Computed values

Compound & Space group & System & Method & Cleavage energy Ecl [J/m2] \\
\hline
SnSb2Te4 & R-3m & two-dimensional (2D) nanosheet, 2 layers & DFT-LDA & 0.31 \\